Compound	System	Theory	Remark	Quadrupole coupling C_Q of ¹⁷O [MHz]	Field-gradient asymmetry η
low-density a-InGaZnO4 (ρ = 5.24 g/cm³)	O atom (bonded to 1 In, 1 Ga and 1 Zn; 3.10 Å from the defect) at interstitial H (charge +1; as a hydroxyl; nearest metals In at 2.6 Å, In at 2.7 Å, In at 2.7 Å, Zn at 2.7 Å and Zn at 3.6 Å)	DFT-r2SCAN	such values missed their lab check; a learned potential made the glass	4.23	0.73